Calculated properties

Task: estimate the r2SCAN result for a (0001)-oriented surface of tistarite (Ti2O3) (top layer Ti, then 3 O).
Answer: electron work function 3.37 eV
As measured, Ti2O3 (R-3c) has a work function of 3.9 eV (single crystal, (10-12) face, UHV cleaved).

Q: What does r2SCAN with HSE06 band edges give for K on Ba's site in BaMg5As4 [P-3m1]?
A: The (0/−) level relative to the valence band maximum is 0.01 eV and the (0/−) level's depth below the conduction band minimum is 1.37 eV.